First-principles data

Sr2Ir2Cu (Immm, orthorhombic) by DFT (r2SCAN) => unscreened plasma energy of free electrons 4.04 eV, least unscreened plasma energy over polarisations 1.80 eV, lowest plasmon 9.02 eV, sunlight absorbed by an opaque piece 50 %, daylight through a 10 nm film 35 %, width of hyperbolic range 0.21 eV